TiMo in Imma | GGA-PBEsol | formation energy from the elements -0.13 eV per atom
Ca2GeO4 in Fddd | PBEsol+D3(BJ) (remark: doubtful: it includes the strain energy of another functional's geometry) | formation energy from the elements -2.73 eV per atom
LaAuGe in P-6m2 | GGA-PBEsol | formation energy from the elements -0.87 eV per atom
TaGa in Cmcm | GGA-PBEsol | formation energy from the elements -0.25 eV per atom
Mg3TlN in Pm-3m | GGA-PBEsol | formation energy from the elements -0.41 eV per atom
LaScIn4 in P6/mmm | SOGGA11 | formation energy from the elements -0.46 eV per atom
ZrPd2P2 in P-3m1 | GGA-PBEsol | formation energy from the elements -0.90 eV per atom
HfSn2GeO8 in Cmm2 | optPBE-vdW | formation energy from the elements -2.26 eV per atom
Sr2ScAgO4 in P4/mmm | MS2 (remark: doubtful: it includes the strain energy of another functional's geometry) | formation energy from the elements -2.50 eV per atom
HfPd2P2 in P-3m1 | GGA-PBEsol | formation energy from the elements -0.83 eV per atom
Rh2In2Sn in P-3m1 | r²SCAN | formation energy from the elements -0.48 eV per atom
MgPd2Cu in P4/mmm | LDA | formation energy from the elements -0.46 eV per atom
Cu2ZnGeTeS3 in Cm | SevenNet-0 (machine-learned potential) | formation energy from the elements -0.36 eV per atom
CoAgGaSe2S in P1 | LDA (remark: not the ground state; doubtful: it includes the strain energy of another functional's geometry) | formation energy from the elements -0.19 eV per atom
SnPbSeTe in P6_3mc | LDA | formation energy from the elements -0.16 eV per atom
MgTl2ZnF6 in Fm-3m | HSE06 | formation energy from the elements -2.56 eV per atom
Fe3GaAl2 in P4/mmm | AM05 (remark: doubtful: the cell isn't fully relaxed) | formation energy from the elements -0.30 eV per atom
Li3H2F in Immm | r²SCAN | formation energy from the elements -1.35 eV per atom
TaVC2 in Pmmn | MACE-MPA-0 (machine-learned potential) | formation energy from the elements -0.53 eV per atom
BaLaRh2Ge2 in P4mm | HSE06 (remark: doubtful: it relaxed to a cell whose proportions differ from the given one's by over 8%) | formation energy from the elements -0.89 eV per atom
In2AlGaSe4 in I-42m | r²SCAN | formation energy from the elements -0.74 eV per atom
CaNiCuSi in P6_3mc | PET-OMat-S (machine-learned potential) | formation energy from the elements -0.43 eV per atom
MgCd3S3Se in Cm | PET-OMAD-S (machine-learned potential) | formation energy from the elements -0.80 eV per atom
W2TiAl in P4_2/mmc | PET-OMAD-S (machine-learned potential) | formation energy from the elements -0.13 eV per atom